DFT results

crystal & space group & functional & remark & highest zone-center phonon frequency [cm⁻¹] \\
\hline
Rb₃CoH₆ & Fm3̄m & MACE-MPA-0 (machine-learned potential) & without LO-TO splitting & 1823 \\
MnFeCo₂₀Pd₂ & Amm2 & SevenNet-0 (machine-learned potential) & without LO-TO splitting & 321 \\
C12H4I4O2S4 & P-1 & optPBE-vdW & without LO-TO splitting & 3135 \\
Hf₃Ta₄N₇ & C2/m & DFT (PBEsol) & without LO-TO splitting & 636 \\
BaAl₂HfO₆ & R3̄ & DFT (PBEsol) & without LO-TO splitting & 657 \\
Hf3Pd2Ni2P4 & Pm & MACE-MPA-0 (machine-learned potential) & without LO-TO splitting & 323 \\
P₄SO₆ & P2₁/c & r2SCAN+D3(BJ) & without LO-TO splitting & 975 \\
Mg₄CdZnS₆ & P2/m & SevenNet-l3i5 (machine-learned potential) & without LO-TO splitting & 318 \\